First-principles data

formula & method & remark & reaction energy (each species adsorbed separately) [eV] \\
\hline
the reaction Al(CH3)2Cl* → Al(CH3)Cl* + CH3* on Mo(110) & r²SCAN+rVV10//rev-vdW-DF2 & this method puts whole depositions too far uphill; a pose with a barely broken bond is lower & -0.20 \\
Ni(NO)* → Ni* + NO* on the Ni(111) surface & rev-vdW-DF2 & this method puts whole depositions too far uphill; a ligand is bound by another atom than usual & -0.01 \\